First-principles data

1. Rb2LiTaO4 (space group I-4): r2SCAN+rVV10 formation energy -2.5 eV/atom
2. YSc4Si3 (space group P1): DFT (PBE) formation energy -0.7 eV/atom
3. Li3La3Sb4 (space group I-43d): r2SCAN meta-GGA formation energy -1.0 eV/atom
4. Ti5Sn2S12 (space group C2/m): r2SCAN+rVV10 formation energy -1.3 eV/atom
5. TaIr6Zn (space group Fm-3m): DFT (PBE) formation energy -0.3 eV/atom
6. Sm2Au2CdH2 (space group P4/mbm): r2SCAN meta-GGA formation energy -0.6 eV/atom
7. Y2Zr5O13 (space group P1): DFT (PBE) formation energy -3.5 eV/atom
8. Rb2PdI4 (space group I4/mmm): r2SCAN meta-GGA formation energy -1.1 eV/atom
9. Sr2CrTaO6 (space group I4/m): r2SCAN meta-GGA formation energy -3.2 eV/atom
10. HfMnH7 (space group R3m): DFT (PBE) formation energy -0.2 eV/atom
11. Th2NiP2 (space group P63/mmc): r2SCAN meta-GGA formation energy -1.5 eV/atom
12. Y3MgH4 (space group P4/mmm): r2SCAN meta-GGA formation energy -0.6 eV/atom
13. LiMnRuCl6 (space group C2): r2SCAN+U+rVV10 formation energy -1.3 eV/atom
14. ordered CsI0.75Cl0.25 (space group P4/mmm): r2SCAN+rVV10 formation energy -1.9 eV/atom
15. Ba2CuAuO2 (space group R-3m): r2SCAN meta-GGA formation energy -1.7 eV/atom
16. VMoO2F4 (space group I4/m): r2SCAN+rVV10 formation energy -2.7 eV/atom
17. InBS3 (space group R-3c): r2SCAN meta-GGA formation energy -0.6 eV/atom
18. ordered BiOBr0.5Cl0.5 (space group P4mm): r2SCAN+D4 formation energy -1.4 eV/atom
19. Ge2As2Te (space group Cmc2_1): r2SCAN+rVV10 formation energy 0.0 eV/atom
20. KP2O5F (space group P1): r2SCAN meta-GGA formation energy -2.4 eV/atom
21. Cs3V2O5F4 (space group P1): r2SCAN meta-GGA formation energy -2.7 eV/atom
22. RbInSe2 (space group I-42d): r2SCANh formation energy -1.1 eV/atom
23. Fe6Co9Cu (space group P4/mmm): r2SCAN meta-GGA formation energy -0.1 eV/atom
24. MnIF7 (space group C2/m): r2SCAN meta-GGA formation energy -2.0 eV/atom